Simulation summary

- a free-standing (111) film of 2 cation layers cut from polar orthorhombic (Pca21) ZrO2, polar axis c, with 1 × (F⁻ added on the positive face and O replaced by F on the negative face) per 46 Å² cell: r2SCAN+rVV10 (remark: not checked against measurements; the k-mesh can miss a band edge) electron affinity from the bulk CBM at the positive polar surface 3.38 eV, electron affinity of the P− face measured from the bulk EC 2.82 eV
- free-standing (111) slab of polar orthorhombic (Pca21) HfO2 with 5 cation layers, bulk P along [001], 2 surface oxygen per face per 45 Å² cell replaced, each by 2 fluorine atoms: one-shot HSE06 on r2SCAN+rVV10 orbitals and geometries (remark: not checked against measurements; it may have no barrier to the lower form; only metastable; the k-mesh can miss a band edge) electron affinity from the bulk CBM at the positive polar surface 2.76 eV, electron affinity of the P− face measured from the bulk EC 4.41 eV
- free-standing (011) slab of polar orthorhombic (Pca21) Hf0.5Zr0.5O2 with 8 cation layers, polar axis c, Hf and Zr in alternate planes, with 1 × (O replaced by N on the positive face and O replaced by F on the negative face) per 37 Å² cell: one-shot HSE06 on r2SCAN+rVV10 orbitals and geometries (remark: not checked against measurements; the k-mesh can miss a band edge) electron affinity from the bulk CBM at the positive polar surface 1.34 eV, electron affinity of the P− face measured from the bulk EC 1.51 eV
- a free-standing (001) film of 6 cation layers cut from anatase (I41/amd) TiO2, 2×2 cell, with 3 × (O replaced by 2 F) on each face per 57 Å² cell: one-shot HSE06 on r2SCAN+rVV10 orbitals and geometries (remark: not checked against measurements; one-shot gaps come out too wide in this compound; the k-mesh can miss a band edge) bulk-referenced electron affinity (average of the two surfaces) 5.62 eV
- freestanding AlN thin film with (11-20) orientation and 7 cation layers derived from the wurtzite structure (P63mc), bare surfaces: one-shot HSE06 on r2SCAN+rVV10 orbitals and geometries (remark: not checked against measurements; the k-mesh can miss a band edge) bulk-referenced electron affinity (average of the two surfaces) 1.23 eV
- a free-standing (001) film of 6 cation layers cut from θ (C2/m) Al2O3, indexed on a 11.8 × 2.9 × 5.6 Å cell, 2×1 cell, with 1 H2O taken up on each face per 34 Å² cell: one-shot HSE06 on r2SCAN+rVV10 orbitals and geometries (remark: not checked against measurements; sensitive to the arrangement of H; the k-mesh can miss a band edge) bulk-referenced electron affinity (average of the two surfaces) 1.27 eV
- a free-standing (11-20) film of 6 cation layers cut from wurtzite (P63mc) ZnO, bare: one-shot HSE06 on r2SCAN+rVV10 orbitals and geometries (remark: not checked against measurements; the k-mesh can miss a band edge) bulk-referenced electron affinity (average of the two surfaces) 4.79 eV
- a free-standing (110) film of 7 cation layers cut from cubic (fluorite, Fm-3m) CeO2, bare: one-shot HSE06 on r2SCAN+rVV10 orbitals and geometries (remark: not checked against measurements; one-shot gaps come out too wide in this compound; the k-mesh can miss a band edge) average electron affinity (EA) of the top and bottom surfaces 1.60 eV, calculated bandgap (counting any surface states) 4.05 eV
- 7-cation-layer rutile (P42/mnm) SnO2(101) slab in vacuum, bare surfaces: one-shot HSE06 on r2SCAN+rVV10 orbitals and geometries (remark: not checked against measurements; a one-shot gap may be too wide; the k-mesh can miss a band edge) average electron affinity (EA) of the top and bottom surfaces 6.00 eV, calculated bandgap (counting any surface states) 2.39 eV
- a free-standing (0001) film of 6 cation layers cut from layered hexagonal (P63/mmc) GaN, indexed on a 3.3 × 3.3 × 4.7 Å cell, bare: HSE06 on r2SCAN+rVV10 geometries (remark: not checked against measurements; the k-mesh can miss a band edge) bulk-referenced electron affinity (average of the two surfaces) 2.62 eV